DFT results

At the PBE level, CoPrP4 (space group #55) shows a V/N of 19.0 Å³ per atom. According to EAM (force field), B2 CoAl (space group Pm-3m) (+1% biaxial strain in the (001) plane) has a V/N of 13.1 Å³ per atom.